Calculated properties

Ti3Se2S4 in No. 156 | r²SCAN+rVV10 | theoretical density 3.92 g/cm^3 | decomposition energy (negative if stable) 2 meV per atom | cohesive energy per atom 5.05 eV per atom | density of states at the Fermi energy 0.12 per eV per atom
ZrAg2Te3 in No. 12 | r²SCAN+rVV10 | theoretical density 6.87 g/cm^3 | decomposition energy (negative if stable) 7 meV per atom | cohesive energy per atom 3.87 eV per atom